| crystal | case | functional | remark | result |
|---|---|---|---|---|
| a-In-Ga-O (cation ratio In:Ga = 1:5) | O atom (bonded to 2 In and 1 Ga; 2.80 Å from the defect) at an O vacancy holding one H (charge -1; as H on metal; the missing O was bonded to 1 In and 2 Ga; nearest metals Ga at 1.3 Å, Ga at 1.8 Å, In at 2.4 Å, Ga at 3.1 Å and Ga at 3.6 Å) | LAK on r2SCAN geometries | such values missed their lab check; a learned potential made the glass; the structure isn't a minimum in HSE06; it may ionize in a larger cell; metals trap two of the electrons, and in HSE06 such forms are almost never as stable as charge +1 | ¹⁷O quadrupole coupling constant (C_Q) 5.57 MHz |
| amorphous In-Ga-Zn-O (In:Ga:Zn = 1:4:1) | O atom (neighbours Ga at 1.91 Å (which has 4 O), Zn at 2.06 Å (3 O), Ga at 2.08 Å (5 O), In at 2.16 Å (5 O); 2.48 Å from the defect) at interstitial H (charge -1; as H on metal; nearest metals Zn at 1.6 Å, Ga at 1.8 Å, Ga at 2.4 Å, Ga at 2.8 Å and Ga at 2.9 Å) | LAK on r2SCAN geometries | such values missed their lab check; a learned potential made the glass; usually not the lowest form at this charge; includes a lasting rearrangement of the glass | ¹⁷O quadrupole coupling constant (C_Q) -1.67 MHz; EFG asymmetry parameter η 0.20 |